Cu24 O32 Pt1 Sr7 in Cmm2, No. 35
functional: r²SCAN+U
site magnetic moment (max.): 0.64 Bohr magnetons
μ_0M_s: 0.00 T

Ge1 Sr4 Te2 in I-42d, No. 122
functional: r²SCAN+rVV10
formation energy per atom: -1.41 eV/atom